According to r2SCAN+rVV10, cubic ScAl3(111) deposited on hexagonal WC(11-20), coincidence cell 2 has an interface separation energy of 4.06 J/m2, a smallest cross-interface atomic separation of 2.13 Å and a contact potential of -0.438 eV.
At the HSE06+SOC level, MgSe0.1875Te0.8125/MgTe, strained to Hg0.625Zn0.375Te (001) shows a conduction band lineup (MgTe measured from MgSe0.1875Te0.8125) of 0.235 eV, a valence band lineup (MgSe0.1875Te0.8125 measured from MgTe) of -0.0869 eV, a theoretical band gap Eg of MgSe0.1875Te0.8125 of 2.87 eV and a theoretical band gap Eg of MgTe of 3.02 eV.
According to a dielectric-dependent hybrid+SOC, β-Al1.25Ga0.75O3/β-Al0.75In0.5Ga0.75O3 on β-Ga2O3(010) has a conduction band lineup (β-Al0.75In0.5Ga0.75O3 measured from β-Al1.25Ga0.75O3) of -1.30 eV, a theoretical band gap Eg of β-Al1.25Ga0.75O3 of 6.37 eV and a theoretical band gap Eg of β-Al0.75In0.5Ga0.75O3 of 4.96 eV.
At the r2SCAN+rVV10 level, fcc Pb(111) deposited on orthorhombic W2C(101) shows an interface separation energy of 2.45 J/m2, a smallest cross-interface atomic separation of 2.77 Å and a contact potential of -0.578 eV.